Computed values

Ba3Ca2Ge2N6 [C2/m] was studied in DFT (r2SCAN), where its shear modulus equals 34 GPa and its Young's modulus E equals 90 GPa.
Within DFT (r2SCAN), MnCu4Sn [F-43m] is found to have a shear modulus of 63 GPa and a Young's modulus E of 163 GPa.
Within DFT (r2SCAN), YSbSe3 [Pnma] is found to have a shear modulus of 18 GPa and a Young's modulus E of 47 GPa.
Within DFT (r2SCAN), Li2TaNbO4 [Pmma] is found to have a shear modulus of 114 GPa and a Young's modulus E of 280 GPa.